{"formula": "bare NiSi(010), in the setting Pnma, whose b is the shortest axis", "case": "Cl atom (bonded to P) of intact adsorbed PCl3, coverage 0.89 per nm²", "xc": "RPBE ΔSCF on r²SCAN+rVV10 geometries", "remark": "not checked against measurements; the thin slab distorts; the surface is metastable, as it has a lower form; at best metastable, as a reacted form is lower", "Cl 2p3/2 BE shift (after adding the work function of the surface without adsorbates, reference: Cl attached to P in PCl3 vapor) [eV]": -3.10}
{"formula": "single Ga adatom on clean RuAl(110)", "xc": "RPBE", "remark": "the same calculation in r2SCAN+rVV10 missed its lab check on metal adatoms", "adsorption energy relative to the free atom (negative = bound) [eV]": -3.166}
{"formula": "gas-phase abstraction reaction between Ru(CH2CHCHCH2)(PhEt) and O yielding Ru(cyclo[C(CHCH3)CHCHCHCHCH])(CH2CHCHCH2) plus OH", "case": "PhEt: ethylbenzene", "xc": "ωB97X-D3(BJ)", "ΔS_rxn at 298 K and 1 bar [J/(mol K)]": 28.7, "change in zero-point energy on reaction [kJ mol⁻¹]": -14.9}
{"formula": "single Rh adatom at an Sn-substituted A-type step of Rh(111), with every second edge atom replaced by Sn", "xc": "transition-state theory on r²SCAN+rVV10 with PBEsol's prefactor", "remark": "this method missed its lab check on barriers; the slab's magnetism may be an artefact; the added element's arrangement is assumed; the prefactor is assumed, and may be tenfold off; only a scale, as the barrier is under 3 kT", "terrace hopping rate per path at 250 °C [s⁻¹]": 4.8e+11, "terrace hopping rate per path at 400 °C [s⁻¹]": 7.8e+11}
{"formula": "decomposition of Al(CH3)2Cl* to Al(CH3)2* + Cl* on Al/Ir-terminated IrAl(110) preloaded with 7.8 Cl/nm²", "case": "supercell area of 1.02 nm²", "xc": "harmonic transition-state theory on rev-vdW-DF2", "remark": "this method missed its lab check on clean surfaces' barriers; the surface itself rearranges; the layer rearranges into a higher form than its reference, and a lower one may exist; an adsorbed state may be short-lived; it may split as it lands; no saddle was found on the path; may be too fast, as any rise to the separated fragments isn't counted; the reactant is unbound in this method, so this means little", "log10 of the forward rate constant in s⁻¹ at 200 °C": 4.8, "log10 of the forward rate constant in s⁻¹ at 300 °C": 6.5, "log10 of the forward rate constant in s⁻¹ at 400 °C": 7.7}
{"formula": "cubic diamond (C)", "case": "substitutional platinum, M_tot = 0 μ_B at q = 0, M_tot = 1 μ_B at q = -1, metastable state at q = -1", "xc": "r²SCAN", "remark": "the spin is unsure", "mass-weighted structural difference ΔQ = (Σ mi ΔR_i²)^½ between charge states 0 and -1 [amu^½ Å]": 0.92, "largest shift in atomic position between the relaxed 0 and -1 charge states [Å]": 0.07}
{"formula": "amorphous indium zinc oxide with an atomic In:Zn ratio of 2:1", "case": "In atom (bonded to 6 O; 2.74 Å from the defect) at an O vacancy holding two H (charge +2; as one H on metal and a hydroxyl; the missing O was bonded to 2 In and 2 Zn; nearest metals Zn at 2.2 Å, In at 2.2 Å, Zn at 2.3 Å, In at 2.6 Å and In at 2.9 Å)", "xc": "r²SCAN", "remark": "such values missed their lab check, which had only other elements; a learned potential made the glass; includes a lasting rearrangement of the glass; the sign means little, as η is near 1", "¹¹⁵In C_Q [MHz]": -203, "quadrupole asymmetry parameter η": 0.94}
{"formula": "reaction of water with Si(OH)3–CH2SiH3 (model compound for SiC or SiCO) that cleaves the Si–C linkage in aqueous solution", "case": "associative reaction in pure water with 6 more waters included explicitly", "xc": "LC-ωPBE-D3(BJ)/SMD//B3LYP-D4", "remark": "this method missed its lab check; the change with temperature is unreliable", "per-bond log10 TST rate (rate in s⁻¹) in water alone at T = 80 °C": -16.2, "per-bond log10 TST rate (rate in s⁻¹) in water alone at T = 160 °C": -12.8}
{"formula": "rutile TiO2", "sg": "P42/mnm, #136", "case": "oxygen vacancy, charge 0, spin 1, about C1 symmetry, nucleus: O with 3 Ti at 1.75 to 2.03 Å, 7.2 Å from the atom with the most spin", "xc": "r²SCAN on HSE06 geometries", "electric quadrupole interaction constant eQV_zz/h of O-17 [MHz]": 1.29, "integrated spin magnetization in the atom's Voronoi volume [electrons]": 0.010}
{"formula": "N on C's site near the interface of nitrided SiO2 on the polar faces of 4H-SiC", "case": "1.4 Å into the 4H-SiC from interface 1, the Si face, (0001), of 4H-SiC against nitrided SiO2", "xc": "HSE", "remark": "one site in one model; shallow levels aren't counted", "stable charge state at the VBM of 4H-SiC [e]": 1, "q at EF = E_CBM (4H-SiC) [e]": -1}
{"formula": "W substituting for Al at the Σ5 (210)[001] symmetric tilt grain boundary in NiAl with the CsCl structure", "case": "one impurity atom per 0.73 nm²", "xc": "RPBE", "remark": "not checked against measurements", "segregation energy at the most stable site, relative to a substitutional site in bulk NiAl (negative = favorable segregation) [eV]": -0.75}
{"formula": "rutile SnO2", "case": "molybdenum dopant on a tin site, μ_tot(q = +2) = 0 μB, μ_tot(q = +1) = 1 μB", "xc": "HSE06 + one-dimensional multiphonon theory", "remark": "other routes probably dominate; such values missed their lab check badly, and real capture can be far faster", "direct nonradiative multiphonon electron capture cross section at T = 300 K, initial charge state +2 [cm²]": 4.2e-16, "direct nonradiative multiphonon electron capture cross section at T = 150 K, initial charge state +2 [cm²]": 3.8e-16, "direct nonradiative multiphonon electron capture cross section at T = 450 K, initial charge state +2 [cm²]": 5.8e-16, "direct multiphonon rate coefficient for electron capture at T = 300 K into the defect with initial charge q = +2 [cm³/s]": 1e-08, "activation energy of the electron capture cross-section near 300 K, charge state +2 [eV]": 0.02}
{"formula": "SiClCH3* → SiCH3* + Cl* on Si/Ti-terminated Ti5Si3(0001)", "xc": "harmonic transition-state theory on rev-vdW-DF2", "remark": "this method missed its lab check on barriers; the program warned about an electronic state; the barrier may be too low, as DFT didn't follow the whole path; the saddle is mainly another motion than the bond's breaking", "log10 of the forward rate constant in s⁻¹ at 200 °C": 11.0, "log10 of the forward rate constant in s⁻¹ at 300 °C": 11.5, "log10 of the forward rate constant in s⁻¹ at 400 °C": 11.8, "300 °C reverse rate constant per site at unit coverages, log10(k/s⁻¹)": 1.9}
{"formula": "Al0.25Ga0.75N capped with Si3N4 on its polar surfaces", "case": "Ga atom (bonded to 3 N at 2.01 to 2.03 Å; 1.8 Å from the defect's centre; 5.8 Å into the Al0.25Ga0.75N from the interface at the metal face (0001) of Al0.25Ga0.75N) at an N vacancy (charge 0; spin moment 1 μB; 5.8 Å into the Al0.25Ga0.75N from the interface at the N face (000-1) of Al0.25Ga0.75N) in a stack", "xc": "HSE06 ΔSCF", "remark": "atoms' shifts narrowly missed their lab check; one small model of the interface; the mean of any spin-split line", "Ga 2p BE shift vs. the same atom without the defect [eV]": -0.76}
{"formula": "Si0.5Ge0.5(100), with OH on each dimer's Si and H on its Ge, on alternate sides of the row", "case": "band of the Mo-O stretch of O bonded to Mo and Si (mixed with the Si-O stretch of O bonded to Mo and Si; one mode per cell) at the reacting site after the step O-H* + MoO2Cl2 → O-MoO2Cl* + HCl, 1.2 nm² cell", "xc": "r²SCAN+rVV10", "remark": "one random arrangement of the alloy; the product may have lower forms", "ν̃_harm [1/cm]": 881, "harmonic wavenumber with deuterium substituted for hydrogen [1/cm]": 881}
{"formula": "cubic Ni3Si", "sg": "Pm-3m, #221", "case": "interstitial iodine atom, another low site, I takes a site of Si and pushes that atom out, I next to 11 Ni, one Si atom moved from its own site to a site of Ni, host Ni displaced off the lattice sites, 0.20 Å from the nearest ideal Si site", "xc": "r²SCAN", "partial charge on iodine from Bader analysis [e]": 0.04, "volume of the I atom's Bader basin [Å3]": 16.6}
{"formula": "N2H4 adsorbed on the Ir(111) surface with 1.9 preadsorbed acetylacetonate ligands per nm²", "case": "1.61 nm² cell, acac: acetylacetonate", "xc": "RPBE//rev-vdW-DF2", "remark": "the same calculation in rev-vdW-DF2 missed its lab check on clean surfaces; the clean surface's cell may differ in width", "change in adsorption energy relative to the clean surface (positive = weaker binding) [eV]": -0.02}
{"formula": "α-quartz SiO2", "sg": "P3221", "case": "Zr on Si's site next to interstitial H, net spin 1 μB at charge 0 and 0 μB at charge -1, in a metastable form at charge -1", "xc": "r²SCAN", "remark": "one charge is never the lowest (negative U); such energies were too low in their lab check", "vertical absorption energy for exciting an electron from the defect at charge -1 to the conduction band [eV]": 4.82, "vertical transition energy for radiative hole capture, initial charge state -1 [eV]": 1.78}
{"formula": "InAlP2 (P-4m2) with O on 6.25% of the P sites (1.4×10²¹ cm⁻³)", "case": "ordered alloy, periodic array of neutral dopants, at the undoped r2SCAN lattice, no spin-orbit coupling", "xc": "r²SCAN", "remark": "not checked against measurements", "valence-band shift ΔEv relative to the undoped crystal, aligned at the host cores [eV]": -0.105, "unfolded spectral weight of the valence band maximum [%]": 80, "O contribution to the valence band maximum [%]": 1.3, "minority-spin VBM minus majority-spin VBM [eV]": 0.021, "doping-induced conduction band edge shift (aligned at the host cores) [eV]": 0.149, "Bloch character retained by the conduction band edge [%]": 75}
{"formula": "amorphous In-Ga-Zn oxide (In:Ga:Zn = 1:3:2)", "case": "O atom (bonded to 1 In and 2 Ga; 3.66 Å from the defect) at interstitial H (charge +1; as a hydroxyl; nearest metals Ga at 2.5 Å, Ga at 2.5 Å, Ga at 3.3 Å, Zn at 3.4 Å and Ga at 3.5 Å)", "xc": "r²SCAN", "remark": "not checked against measurements; a learned potential made the glass; without the cell's charged background, about 0.2 eV higher per unit of positive charge; with the core hole its sign may differ", "O 1s XPS binding energy shift (initial-state approximation) referenced to the mean of all O sites in the defect-free film [eV]": 0.13, "initial-state O 1s core-level binding energy shift relative to the same atom in the defect-free structure [eV]": 0.06}
{"formula": "reaction NiCp(NO)* → Ni(NO)* + (Cp)* on Ni-terminated δ-Ni2Si(100) (axes b < a < c) precovered with 3.8 Cl per nm²", "case": "supercell area of 1.05 nm²", "xc": "rev-vdW-DF2", "remark": "this method missed its lab check on clean surfaces' barriers; the barrier may be too high, as the path starts above the reactants' lowest state; the layer rearranges into a higher form than its reference, and a lower one may exist", "saddle-point energy with respect to the gaseous reactant [eV]": -1.30, "change in apparent activation energy relative to the clean surface, both measured from the gas phase [eV]": 0.55}
{"formula": "gaseous Hf(vinyl)(NMe2)3", "case": "name: tris(dimethylamido)(vinyl)hafnium", "xc": "ωB97M-V//ωB97X-D3(BJ)", "remark": "the ion is at best metastable", "C 2p weight in the excess-electron MO of the relaxed anion [%]": 51, "Hf 5d weight in the excess-electron MO of the relaxed anion [%]": 39, "excess-electron orbital weight outside the occupied free-atom shells (relaxed anion) [%]": 7, "RMS radius of the excess-electron orbital in the relaxed anion [Å]": 2.2}
{"formula": "the aqueous cleavage of the Si-O bond of Si(CH2Cl)(CH3)2-OSiH3 (a cluster model of a silylated oxide or low-k film) by HF", "case": "3 further explicit waters, etchant at 1 mol/L, associative path", "xc": "ωB97M-V/C-PCM//B3LYP-D4", "remark": "this method missed its lab check; the change with temperature is unreliable", "log10 of the reaction rate per bond in 1/s from the Eyring equation at 80 °C with 1 M etchant": -6.0}
{"formula": "B on Ti's site in amorphous Ti35Al15N50", "case": "mean over sites", "xc": "r²SCAN", "remark": "a learned potential made the glass", "atoms-in-molecules (AIM) charge on B [e]": 2.23, "VB(B) [Å3]": 2.0, "local magnetic moment of B [μB]": 0, "distance between B and the closest atom [Å]": 1.47}
{"formula": "O diffusion along the coincidence interface of Mo(110) with TiN(001)", "case": "matched at 12:10 surface cells, rotated by 26.2°, TiN strained by -1.9% and -4.1%", "xc": "RPBE", "remark": "the same calculation in r2SCAN missed its lab check; an idealized interface; the path in the bulk is nearly flat, and its top is unsure", "activation energy difference relative to bulk diffusion, along the easiest direction [eV]": 1.08, "difference between grain-boundary and bulk activation energies plus segregation energy (lowest-barrier direction) [eV]": -1.39}
{"formula": "hexagonal Ru", "sg": "P63/mmc, #194", "case": "interstitial sulfur atom, H2S/H2 atmosphere at 1 bar per gas, in the absence of compound formation", "xc": "r²SCAN+rVV10 on rescaled r²SCAN geometries", "remark": "not checked against measurements; the small cell strains the interstitial, raising its energy", "base-10 logarithm of the solid solubility of sulfur at 100 °C in atoms per matrix atom": -58.4, "base-10 logarithm of the solid solubility of sulfur at 400 °C in atoms per matrix atom": -33.8, "base-10 logarithm of the solid solubility of sulfur at 800 °C in atoms per matrix atom": -22.2}
{"formula": "α-Ga2O3 (R-3c) with Nb on 3.12% of the Ga sites (1.3×10²¹ cm⁻³)", "case": "periodic array of neutral dopants, at the undoped r2SCAN lattice, no spin-orbit coupling", "xc": "r²SCAN", "remark": "not checked against measurements; the band is ill-defined, so it's taken as rigid; dopant states pin the Fermi level, so the carrier count is an estimate", "Fermi level relative to the conduction band minimum [eV]": 0.384}
{"formula": "β-Ga2O3 (C2/m) with 8.33% Ta occupancy of the Ga sublattice (N_Ta = 3.2×10²¹ cm⁻³)", "case": "uncharged dopants in a regular array, each next to 6 oxygen atoms, r2SCAN lattice as before doping, mirror-only site symmetry, SOC ignored", "xc": "r²SCAN", "remark": "not checked against measurements; dopant states pin the Fermi level, so the carrier count is an estimate", "height of the Fermi level above the conduction band bottom for rigid-band doping of the pure crystal to the same free-electron density [eV]": 1.568, "g(EF) of the undoped host in the rigid-band model at equal electron concentration [per eV per cm³]": 2.8e+21}
{"formula": "amorphous indium gallium oxide with an atomic In:Ga ratio of 2:1", "case": "Ga atom (bonded to 5 O; 3.14 Å from the defect) at interstitial H (charge -1; as a hydroxyl; nearest metals In at 2.5 Å, In at 2.6 Å, In at 2.7 Å, Ga at 2.8 Å and Ga at 3.1 Å)", "xc": "r²SCAN", "remark": "not checked against measurements; a learned potential made the glass; metals trap two of the electrons, and in HSE06 such forms are almost never as stable as charge +1; includes a lasting rearrangement of the glass; without the cell's charged background, about 0.2 eV higher per unit of positive charge; with the core hole its sign may differ", "Ga 1s XPS binding energy shift (initial-state approximation) referenced to the mean of all Ga sites in the defect-free film [eV]": 0.06, "initial-state Ga 1s core-level binding energy shift relative to the same atom in the defect-free structure [eV]": -0.02}
{"formula": "cubic Ta", "sg": "Im-3m, #229", "case": "interstitial iridium atom", "xc": "PBEsol on r²SCAN geometries", "remark": "not checked against measurements", "heat of solution of Ir from bulk iridium [eV]": 3.04}
{"formula": "*Mo(PF3)2 → *Mo(PF3) + *PF3 on the Si-terminated (110) facet of Mo5Si3", "xc": "r²SCAN+rVV10//rev-vdW-DF2", "remark": "this method puts whole depositions too far uphill; a ligand is bound by another atom than usual", "reaction energy with each species adsorbed separately [eV]": 0.28}
{"formula": "OH-bearing amorphous InGaZnO4 in reconstructed form, with HCl added at 1.7 per nm²", "case": "recoil ejection of GaCl from the surface, COM kick to GaCl along the outward normal, 3 Ga-O bonds to slab, group's Ga at depth 1.71 Å from topmost atom, A_cell = 1.16 nm², T = 0 K", "xc": "RPBE on r²SCAN geometries", "remark": "not checked against measurements; a learned potential made the glass", "single-point removal energy of neutral GaCl with no geometry optimization [eV]": 6.70}